Simulation summary

ordered CuBSTe0.5Se0.5 (C2) / PBEsol+D3(BJ) (remark: doubtful: it includes the strain energy of another functional's geometry) / excess enthalpy over a mechanical mixture of I212121 CuBSSe and I212121 CuBSTe 8.429 meV per atom